Computed values

isolated system of one neutral aluminum atom and one neutral germanium atom, lowest-lying state found, central collision (b = 0), energy in the centre-of-mass frame | scalar-relativistic LDA (remark: not checked against measurements) | closest-approach distance at 1000 eV 0.4665 Å | closest-approach distance at 3000 eV 0.3102 Å
an isolated pair of neutral Ne and W atoms, lowest electronic state found, head-on collision, by centre-of-mass energy | scalar-relativistic Hartree-Fock (remark: not checked against measurements) | closest-approach distance at 1000 eV 0.512 Å | closest-approach distance at 3000 eV 0.3506 Å
isolated system of one neutral scandium atom and one neutral xenon atom, lowest-lying state found, central collision (b = 0), energy in the centre-of-mass frame | scalar-relativistic LDA (remark: not checked against measurements) | closest-approach distance at 1000 eV 0.611 Å | closest-approach distance at 3000 eV 0.4239 Å
isolated system of one neutral sodium atom and one neutral silver atom, lowest-lying state found, central collision (b = 0), energy in the centre-of-mass frame | scalar-relativistic MP2 (remark: not checked against measurements) | closest-approach distance at 1000 eV 0.502 Å | closest-approach distance at 3000 eV 0.3324 Å